DFT results

PBEsol gives a bcc Sr(0 0 1) slab (11.7 Å thick film) an electron work function of 2.54 eV. Experimentally, Sr (phase not stated) has a work function of 2.59 eV (relatively uncertain value, thermionic emission). LDA gives the (11-20) surface of HfNbCN [R3m] (6.3 Å film) an electron work function of 3.90 eV. PBEsol gives a Zr<sub>2</sub>Hf<sub>2</sub>CN<sub>3</sub>(11-20) slab [R3m] (4.8 Å thick film) an electron work function of 3.40 eV. LDA predicts that an atomically thin sheet of NbSSe [P-3m1] (3-layer-thick film) (remark: doubtful) has an electron work function of 6.10 eV. PBE predicts that an atomically thin sheet of Bi<sub>2</sub>SnSe<sub>2</sub>Te<sub>2</sub> [R3m] (2-layer-thick film) (remark: doubtful) has an electron work function of 3.25 eV. PBEsol gives an ordered Zr<sub>0.5</sub>Ti<sub>0.5</sub>Si<sub>2</sub>(0 1 0) slab [Amm2] (7.2 Å thick film) an electron work function of 4.18 eV. PBE gives a V<sub>Ta</sub><sup>0</sup> center in a sheet of MoTaSe<sub>4</sub> (supercell size: 36 atoms) an electron work function of 5.15 eV. r2SCAN predicts that a tetragonal LaC<sub>2</sub>(0 0 1) slab [I4/mmm] (6.5 Å thick film) has an electron work function of 3.93 eV. PBEsol gives the (100) surface of MgNi2P [Pnma] (9.6 Å film) an electron work function of 3.52 eV. r2SCAN gives the (100) surface of CoNiSi4 [C2/m] (12.3 Å film) an electron work function of 5.03 eV. RPBE+D3 predicts that an AlNaSi(1 0 0) slab [P4/nmm] (6.1 Å thick film) has an electron work function of 3.69 eV. PBEsol predicts that the (11-20) surface of AuCd [R-3m] (9.0 Å film) has an electron work function of 4.17 eV. PBE gives an ordered Hf<sub>0.5</sub>Zr<sub>0.5</sub>C(1 1 0) slab [P4/mmm] (4.6 Å thick film) an electron work function of 3.11 eV. RPBE gives a GaInLi<sub>3</sub>(11-20) slab [R3m] (6.9 Å thick film) an electron work function of 3.45 eV. PBEsol predicts that the (110) surface of CoNiAl2 [P4/mmm] (6.0 Å film) has an electron work function of 4.87 eV. r2SCAN+rVV10 gives a NbP(1 1 0) slab [I4<sub>1</sub>md] (5.9 Å thick film) an electron work function of 3.84 eV.